monoclinic Si₂CO₂ (C2, no. 5) by r²SCAN+rVV10 => mean atomic volume 11.4 Å3/atom
tetragonal Cu₂BaS₂ (I4₁/amd, no. 141), light: 405, lifetime: 1, gap: HSE06, bands: semilocal by a photovoltaic cell's simulation (drift-diffusion, with HSE06's gap and AMSET on r²SCAN's bands) => laser power converter efficiency at a wavelength of 405 nm 58.5 %, open-circuit voltage under 405 nm laser illumination 2.19 V
monoclinic Mg₈Bi₂Te₅ (C2, no. 5), light: 520, lifetime: 1, gap: G0W0, bands: semilocal by G0W0 from r²SCAN, with r²SCAN's spin-orbit correction => computed cell absorber Eg 2.45 eV
Ba4IrO6(O2) (P21/m) by DFT (r2SCAN) => mean atomic volume 16.0 Å3/atom
cubic CoFeTiSi (F4̄3m, no. 216) by DFT (r2SCAN) => bulk modulus 210 GPa
orthorhombic BiNi₂Fe (Pmna, no. 53) by r²SCAN+rVV10 => ρ 9.16 g cm⁻³, formation energy ΔEcp relative to the most competing phases 42 meV/atom, cohesive energy (E_coh) 4.37 eV per atom, DOS(EF) 0.45 per eV per atom
tetragonal Fe₅Ti₄Gd (P4/m, no. 83) by DFT (r2SCAN) => shear modulus 37 GPa, Young's modulus 97 GPa
Y2MnTe4 (Fd-3m) by r²SCAN+rVV10 => mean atomic volume 34.0 Å3/atom
SbSe3 (I4/mmm) by r²SCAN+rVV10 => net magnetization 0.00 μB per atom
triclinic ScPdZnF₇ (P1̄, no. 2) by DFT (r2SCAN) => net magnetization 0.00 μB per atom
TiTa2W2B4C3 (P-6m2) by DFT (PBEsol) => ρ 12.29 g cm⁻³, formation energy ΔEcp relative to the most competing phases 34 meV/atom, DOS(EF) 0.10 per eV per atom
tetragonal ScZnO (P4/mmm, no. 123) by DFT (r2SCAN) => ρ 4.34 g cm⁻³, formation energy ΔEcp relative to the most competing phases 372 meV/atom, cohesive energy (E_coh) 4.71 eV per atom, DOS(EF) 0.37 per eV per atom
NbFe2 (I4/mmm) by r²SCAN+rVV10 => ρ 8.30 g cm⁻³, cohesive energy (E_coh) 5.51 eV per atom, DOS(EF) 0.525 per eV per atom
rhombohedral WOsNaO₆ (R3, no. 146) by hybrid DFT (HSE06) => computed band-gap energy 0.00 eV
CuF (P3121) by r²SCAN+U => ρ 5.64 g cm⁻³
triclinic GeSbSe₄ (P1̄, no. 2) by r²SCAN+rVV10 => ρ 4.99 g cm⁻³, formation energy ΔEcp relative to the most competing phases 23 meV/atom, cohesive energy (E_coh) 3.19 eV per atom
Sc4Se5 (P-1) by r²SCAN+rVV10 => mean atomic volume 21.9 Å3/atom
tetragonal IrCoMn₄ (P4/mmm, no. 123) by DFT (r2SCAN) => maximum local magnetic moment 3.73 Bohr magnetons, μ0M 0.05 T, magnitude of the spin polarisation of the Fermi-level density of states 3 %, energy gain of the FM state over the most stable alternative spin configuration -229 meV per magnetic atom
rhombohedral B₄C, (101̄4) slab by DFT (r2SCAN) => γ_surf 3.47 J/m²
RuO(NO3)2 (Cmcm) by r²SCAN+rVV10 => net magnetization 0.00 μB per atom
monoclinic MoTa₂O₇ (C2/c, no. 15) by r²SCAN+U (remark: the magnetic order is undecided) => net magnetization 0.20 μB per atom
Mo2Mn6C3 (P-3m1) by DFT (r2SCAN) => net magnetization 0.60 μB per atom
monoclinic Os₄CuYCa₂O₁₄ (C2, no. 5) by r²SCAN+U => ρ 7.74 g cm⁻³, formation energy ΔEcp relative to the most competing phases 7 meV/atom
monoclinic Cd₃Cu₂O₅ (C2/c, no. 15) by DFT (HSE06) => Eg (HSE06 starting point for G₀W₀) 1.04 eV
orthorhombic InRhSb₂ (Cmce, no. 64) by r²SCAN+rVV10 => mean atomic volume 22.6 Å3/atom
trigonal Sc₂NiSe₅ (P3̄m1, no. 164) by r²SCAN+rVV10 => formation energy -1.28 eV per atom
rhombohedral VAl₃O₇ (R3, no. 146) by DFT (r2SCAN) => r2SCAN electronic dielectric constant 4.18
monoclinic WNbSrO₆ (P2₁/c, no. 14) by DFT (r2SCAN) => ρ 6.46 g cm⁻³, formation energy ΔEcp relative to the most competing phases 40 meV/atom, cohesive energy (E_coh) 6.53 eV per atom, DOS(EF) 0.23 per eV per atom
monoclinic MoSbO₅ (Cc, no. 9) by r²SCAN+rVV10 => formation energy -1.84 eV per atom
orthorhombic RuY₃GdI₅ (Aem2, no. 39) by DFT (r2SCAN) (remark: the magnetic order is undecided) => net magnetization 0.00 μB per atom
tetragonal CuAgI₂ (I4̄2d, no. 122), (102) slab by r²SCAN+rVV10 => γ_surf 0.20 J/m²
Hf2PtAl (Amm2) by DFT (r2SCAN) => formation energy -0.77 eV per atom